## Y3SbP2 (P-3m1)
r²SCAN results
ρλ along the worst axis: 67.4 ×10⁻¹⁶ Ω m²

## SrCaPd (P21/c)
r²SCAN results
V$_{zz}$ at the Sr nucleus: -6.00 ×10²¹ V/m²
η$_Q$(Sr): 0.47
Sr quadrupolar coupling constant C$_Q$ (absolute value): 44.2 MHz
Sr NQR frequency ν$_{NQR}$ (highest line): 7.24 MHz
V$_{zz}$ at the Ca nucleus: 2.54 ×10²¹ V/m²
η$_Q$(Ca): 0.42

## CsIrP (P4/nmm)
r2SCAN+rVV10 results
L*: 59
a* (CIELAB colour): 1
colour coordinate b*: -12
chroma C*: 12

## Ba2Ti6O11N2 (Cm)
r2SCAN shifted to the HSE06 gap results
589 nm refractive index along an indicatrix axis inclined at 26° to a: 2.33
RI at 589 nm (34° from the c axis): 2.44
n$_b$(589 nm): 2.60

## Fr$_4$K$_2$BiSb (P-6m2)
r2SCAN+rVV10 shifted to the HSE06 gap results
long-wavelength refractive index: 2.84
ε$_{inf}$: 8.07
n at 589 nm: 1.53
birefringence Δn at long wavelengths: 0.169
double refraction for 589 nm light: 0.853
threshold energy for direct absorption of 1 per micrometer: 0.66 eV

## Al(SO$_4$)(OH) (C2/c)
r2SCAN shifted to the HSE06 gap results
589 nm refractive index along an indicatrix axis inclined at 9° to a: 1.61
refractive index at 589 nm for light polarized nearly perpendicular to the ab plane: 1.61
n$_b$(589 nm): 1.64

## Sr$_2$ZnAs$_2$ (Ibam)
r2SCAN+SOC results
spin-orbit splitting energy Δ$_0$ of the valence band: 0.27 eV
energy separation of the spin-split valence bands: 0.00 meV
α (VB spin splitting): 0.00 eV Å
conduction band spin-splitting energy: 0.00 meV
linear spin-splitting coefficient of the conduction band: 0.00 eV Å

## Co6ZnAs4 (P-6m2)
r²SCAN results
plasma frequency ω$_p$: 2.74 eV
root-mean-square Fermi velocity: 3.05 ×10⁵ m/s
resistivity–mean free path product (ρλ): 22.3 ×10⁻¹⁶ Ω m²
lowest plasma frequency ω$_p$: 2.52 eV
ħω_p (max): 3.13 eV
resistivity scaling figure of merit ρλ for the best axis: 16.3 ×10⁻¹⁶ Ω m²